Computed values

LAK with a full core hole on r²SCAN geometries predicts that an O atom (neighbours In at 2.06 Å (which has 5 O), Zn at 2.10 Å (4 O), Zn at 2.15 Å (5 O), In at 2.29 Å (5 O); 2.8 Å from the defect) at an O vacancy (charge +2; the missing O was bonded to 2 In and 1 Zn; nearest metals Zn at 2.3 Å, In at 2.5 Å, In at 2.9 Å, Zn at 3.2 Å and In at 3.2 Å) in amorphous indium zinc oxide with an atomic In:Zn ratio of 5:1 (remark: such values missed their lab check; a learned potential made the glass) has an O K-edge XAS onset shift vs. the same atom in the defect-free structure of -0.15 eV and an O K-edge absorption centroid shift relative to the same atom without the defect of 0.00 eV. r²SCAN with half a core hole gives an O atom (neighbours Ga at 1.90 Å (which has 5 O), Ga at 1.91 Å (4 O), In at 2.25 Å (6 O), In at 2.43 Å (6 O); 3.97 Å from the defect) at an O vacancy (charge +2; the missing O was bonded to 1 In and 2 Ga; nearest metals Ga at 2.1 Å, In at 2.4 Å, Ga at 2.6 Å, In at 3.3 Å and In at 3.3 Å) in amorphous indium gallium oxide with an atomic In:Ga ratio of 2:1 (remark: such values missed their lab check; a learned potential made the glass) an O K-edge XAS onset shift vs. the same atom in the defect-free structure of 0.44 eV and an O K-edge absorption centroid shift relative to the same atom without the defect of 0.05 eV. LAK with a full core hole on r²SCAN geometries predicts that an O atom (of a hydroxyl; neighbours Ga at 1.92 Å (which has 5 O), In at 2.08 Å (5 O); H at 0.980 Å; 0.98 Å from the defect) at interstitial H (charge +1; as a hydroxyl; nearest metals Zn at 2.3 Å, Ga at 2.5 Å, In at 2.6 Å, In at 3.4 Å and In at 3.4 Å) in amorphous multicomponent oxide with In, Ga and Zn cations in a mole ratio of 4:1:1 (remark: such values missed their lab check; a learned potential made the glass; includes a lasting rearrangement of the glass) has an O K-edge XAS onset shift vs. the same atom in the defect-free structure of 2.20 eV and an O K-edge absorption centroid shift relative to the same atom without the defect of 1.15 eV. r²SCAN with half a core hole gives an O atom (of a hydroxyl; neighbours Ga at 1.90 Å (which has 4 O), Ga at 1.94 Å (4 O); H at 0.979 Å; 0.98 Å from the defect) at interstitial H (charge +1; as a hydroxyl; nearest metals Ga at 2.4 Å, Ga at 2.4 Å, Ga at 3.0 Å, Ga at 3.1 Å and In at 3.4 Å) in amorphous indium gallium oxide with an atomic In:Ga ratio of 1:2 (remark: such values missed their lab check; a learned potential made the glass) an O K-edge XAS onset shift vs. the same atom in the defect-free structure of 2.83 eV and an O K-edge absorption centroid shift relative to the same atom without the defect of 1.36 eV. r²SCAN with half a core hole predicts that an O atom (neighbours Ga at 1.89 Å (which has 4 O), Zn at 1.91 Å (3 O), Ga at 2.03 Å (3 O); 2.69 Å from the defect) at an O vacancy (charge 0; the missing O was bonded to 2 Ga and 1 Zn; nearest metals Ga at 1.5 Å, Ga at 1.7 Å, Zn at 2.6 Å, Zn at 3.2 Å and Ga at 3.6 Å) in amorphous Ga-Zn oxide (Ga:Zn = 2:1) (remark: such values missed their lab check; a learned potential made the glass) has an O K-edge XAS onset shift vs. the same atom in the defect-free structure of -0.35 eV and an O K-edge absorption centroid shift relative to the same atom without the defect of -0.23 eV. r²SCAN with half a core hole predicts that an O atom (neighbours In at 2.01 Å (which has 5 O), In at 2.12 Å (4 O), In at 2.15 Å (6 O); 3.02 Å from the defect) at an O vacancy (charge 0; the missing O was bonded to 3 In and 1 Ga; nearest metals In at 1.8 Å, Ga at 1.9 Å, In at 2.6 Å, In at 3.4 Å and In at 3.6 Å) in amorphous multicomponent oxide with In, Ga and Zn cations in a mole ratio of 2:1:1 (remark: such values missed their lab check; a learned potential made the glass) has an O K-edge XAS onset shift vs. the same atom in the defect-free structure of -0.73 eV and an O K-edge absorption centroid shift relative to the same atom without the defect of 0.00 eV. LAK with a full core hole on r²SCAN geometries predicts that an O atom (neighbours Zn at 1.92 Å (which has 4 O), In at 2.05 Å (5 O), In at 2.12 Å (5 O); 2.5 Å from the defect) at an O vacancy (charge +2; the missing O was bonded to 3 In and 1 Zn; nearest metals In at 2.3 Å, In at 2.5 Å, In at 2.6 Å, In at 2.8 Å and Zn at 2.9 Å) in amorphous indium zinc oxide with an atomic In:Zn ratio of 2:1 (remark: such values missed their lab check; a learned potential made the glass; includes a lasting rearrangement of the glass) has an O K-edge XAS onset shift vs. the same atom in the defect-free structure of -0.34 eV and an O K-edge absorption centroid shift relative to the same atom without the defect of -0.01 eV. LAK with a full core hole on r²SCAN geometries gives an O atom (of a hydroxyl; neighbours In at 2.17 Å (which has 6 O), In at 2.17 Å (6 O); H at 0.973 Å; 0.97 Å from the defect) at interstitial H (charge +1; as a hydroxyl; nearest metals In at 2.4 Å, In at 2.6 Å, Ga at 2.9 Å, Ga at 3.0 Å and Zn at 3.2 Å) in amorphous InGaZnO4 of low density (5.24 g/cm³) (remark: such values missed their lab check; a learned potential made the glass) an O K-edge XAS onset shift vs. the same atom in the defect-free structure of 2.01 eV and an O K-edge absorption centroid shift relative to the same atom without the defect of 0.57 eV.